First-principles data

compound; symmetry; case; theory; energy of substitution [eV]
TiMoN2; P-6m2; C substituting for N, 1 in 18; LDA; 1.98